## luzonite-type In3GaAs4 (space group P-43m), interstitial Zn
r²SCAN+rVV10 results
E_bind (single Zn interstitial): -1.95 eV
intercalation voltage for one added Zn atom: -0.97 V
relaxation volume of one Zn interstitial: 19.1 Å^3
change in the cell's net magnetic moment due to a single zinc interstitial: 0.00 μB

## cubic CuGa₅O₈ (space group F4̄3m, no. 216), Znᵢ defect
r²SCAN results
remark: with one Cu atom pushed out of its site, with the framework broken
E_bind (single Zn interstitial): -1.52 eV

## cubic Ga₂NTa₃ (space group P4₁32, no. 213), Znᵢ defect
r²SCAN results
remark: with the framework broken
E_bind (single Zn interstitial): -5.28 eV

## Lu2Ge2O7 (space group C2/m), interstitial Zn
r²SCAN results
remark: with the framework broken
E_bind (single Zn interstitial): -2.40 eV

## tetragonal Ga₂SiTe (space group I4̄2d, no. 122), Znᵢ defect
r²SCAN+rVV10 results
remark: with one Ga atom pushed out of its site, with the framework broken
E_bind (single Zn interstitial): -1.67 eV

## triclinic B₂Pt₁₃ (space group P1̄, no. 2), Znᵢ defect
r²SCAN results
remark: for that concentration alone, with the framework broken
E_bind (single Zn interstitial): -0.98 eV

## hexagonal Al₃CZr₅ (space group P6₃/mcm, no. 193), Znᵢ defect
r²SCAN results
E_bind (single Zn interstitial): -1.24 eV
intercalation voltage for one added Zn atom: -0.62 V
relaxation volume of one Zn interstitial: 16.1 Å^3
change in the cell's net magnetic moment due to a single zinc interstitial: 0.00 μB

## triclinic Cd₃In₆Mg₂ (space group P1̄, no. 2), Znᵢ defect
r²SCAN results
E_bind (single Zn interstitial): -0.45 eV
intercalation voltage for one added Zn atom: -0.22 V
relaxation volume of one Zn interstitial: 27.4 Å^3
change in the cell's net magnetic moment due to a single zinc interstitial: 0.00 μB